{"formula": "inverse Heusler Fe2CoSi", "sg": "F-43m", "xc": "HSE06", "remark": "doubtful", "formation energy [eV/atom]": -0.23}
{"formula": "Sn2BiInSe2S3", "sg": "Cm", "xc": "PBEsol", "density [g/cm³]": 5.790, "mean distance to the nearest neighbour [Å]": 2.686, "lattice constant a [Å]": 12.70, "lattice constant b [Å]": 5.731, "lattice constant c [Å]": 8.942, "β of the conventional cell [°]": 134.1}
{"formula": "Ta4Ru3Co", "sg": "I4/mmm", "xc": "PBEsol", "density of states within about 0.2 eV of the Fermi level [states/eV per atom]": 0.971, "spin polarisation near the Fermi level [%]": -3.53, "largest spin moment on one atom [μB]": 0.946}
{"formula": "ZrRuFeSn", "sg": "F-43m, no. 216", "case": "lattice parameters set to ZrRuFeGe values", "xc": "WC", "density of states within about 0.2 eV of the Fermi level [states/eV per atom]": 0.138, "largest spin moment on one atom [μB]": 0.000}
{"formula": "CaS2", "sg": "C2/c", "xc": "evGW0@r2SCAN", "calculated smallest direct gap [eV]": 3.264}
{"formula": "CaTlO6I", "sg": "P312, no. 149", "xc": "r2SCAN-L", "remark": "doubtful", "hole mass (harmonic mean over directions) [m_e]": 5.563}
{"formula": "CSe2", "sg": "Pbcn, no. 60", "xc": "rev-vdW-DF2", "remark": "doubtful", "hole mass (harmonic mean over directions) [m_e]": 0.742}
{"formula": "ordered InTe0.5Se0.5", "sg": "P-3m1, no. 164", "xc": "HSE12s", "calculated band gap [eV]": 0.95}